Calculated properties

## SiOCH, modeled as methylated amorphous SiO2 with 2.8 Si-CH3 and 1.4 OH per nm², reaction O-H* + SiH3(NSi2H6) → O-SiH3* + disilazane, 1.45 nm² supercell
ωB97M-V//r2SCAN+rVV10 results
remark: not checked against measurements; one patch of a glass that a learned potential made; the slab may have a lower form
ΔE_rxn (separated reactants → adsorbed products): -1.03 eV
ΔE, separated reactants → separated products: -0.59 eV
gaseous product desorption energy: 0.43 eV

## non-crystalline InGaZnO4, Ga atom (bonded to 4 O; 2.56 Å from the defect) at interstitial H (charge -1; as a hydroxyl; nearest metals Zn at 2.5 Å, Ga at 2.6 Å, Ga at 2.6 Å, Zn at 2.7 Å and In at 3.0 Å)
LAK on r2SCAN geometries results
remark: such values missed their lab check; a learned potential made the glass; it may ionize in a larger cell; metals trap two of the electrons, and in HSE06 such forms are almost never as stable as charge +1; includes a lasting rearrangement of the glass
nuclear quadrupole coupling constant C_Q of ⁷¹Ga: 8.0 MHz

## dissociation step *Ru(CO)3 → *Ru(CO)2 + *CO on the (0001) facet of Ru
rev-vdW-DF2 results
remark: this method missed its lab check; only an estimate, as no saddle converged
reaction barrier measured from the adsorbed reactant: 0.21 eV

## monoclinic hafnium oxide, Mo substituting for Hf (MoHf), charge 0, spin 1, about C1 symmetry, nucleus: O with 1 Mo at 2.13 Å and 3 Hf at 2.14 to 2.25 Å, 2.13 Å from the atom with the most spin
PBEsol on HSE06 geometries results
¹⁷O hyperfine coupling (A_xx + A_yy + A_zz)/3: 0.07 MHz
¹⁷O axial hyperfine parameter b with A∥ = a + 2b: -2.51 MHz
eQV_zz/h at the ¹⁷O nucleus: -2.08 MHz
integrated spin magnetization in the atom's Voronoi volume: 0.051 electrons